a Si vacancy near the interface of Si3N4 on Si(001), 9.3 Å into the Si from interface 1, at a site bonded to 4 Si | HSE06 hybrid DFT (remark: one site in one model; a nearby site is lower; a lower state of another sort isn't counted; the defect moves or rebonds away from this site; this method missed its lab check; includes rebonding) | vertical charge transition level above the Si VBM (charge 0 → -1): 0.96 eV | E_relax after vertical transition (0 → -1): 0.38 eV | vertical charge transition level above the Si VBM (charge -1 → 0): 0.42 eV | E_relax after vertical transition (-1 → 0): 0.16 eV | total mass-weighted displacement, 0/-1: 9.6 amu^½ Å